C2Ca2Ni (space group #164), neutral vacancy on the C sublattice, 30-atom cell / PBEsol / D(E) averaged from about 0.4 eV below to about 0.4 eV above EF 0.529 states/eV per atom
InGaB2N4 (space group I-42m), neutral N vacancy, 32-atom cell / PBEsol (remark: doubtful) / total magnetic moment per cell 0.216 μB / maximum local spin moment 0.018 μB
spinel nickel germanate / r2SCAN0 / calculated maximum bandgap in the neighbourhood of the Fermi energy 5.199 eV / calculated E_LUMO − E_HOMO 5.199 eV / maximum local spin moment 1.773 μB [experiment: ordered moment = 2.2 μB (spinel, for Ni, neutron diffraction)]
PdSn2Zr6 (space group #157), In-on-Sn substitution, 1 in 6 / PET-OMat-S (machine-learned potential) / substitution energy E_sub 0.8 eV
(010) Au4MgTi surface (space group #65), 12.9 Å film / WC (remark: doubtful: it includes the strain energy of another functional's geometry) / surface energy 2.0 J m⁻²
ordered Ga0.75Al0.25As (space group #4), neutral Ga antisite on the As site (site 4 of 4), 64-atom cell / r2SCAN-L / calculated E_LUMO − E_HOMO 0.000 eV
RbAgI2 (space group I-4m2) / PBEsol / bulk modulus K 19 GPa
W4MoO12 (space group I4/mmm), neutral O interstitial, 34-atom cell / r2SCAN (remark: doubtful) / total magnetic moment per cell 3.021 μB